DFT results

PET-MAD-S 1.6 (machine-learned potential) gives Mg4LaY in F-43m (-3% biaxial strain in the (110) plane) an energy relative to the unstrained structure of 12.43 meV/atom and a mean in-plane stress σ_∥ (positive = tensile) of -2.526 GPa.